{"formula": "vacuum-separated Hf0.5Zr0.5O2 (112) slab containing 8 cation planes and constructed from the tetragonal structure (space group P42/nmc)", "case": "hkl for a 3.6 × 3.6 × 5.2 Å cell, Hf/Zr planes alternating, 1 × (O → NH) per face per 37 Å²", "xc": "r2SCAN+rVV10", "remark": "not checked against measurements; it may have no barrier to the lower form; only metastable", "mean cation q_Bader (cation layer 1 from the surface, two-face average) [e]": 2.57, "mean cation q_Bader (cation layer 2 from the surface, two-face average) [e]": 2.62, "mean cation q_Bader (cation layer 3 from the surface, two-face average) [e]": 2.67, "mean cation q_Bader (cation layer 4 from the surface, two-face average) [e]": 2.68}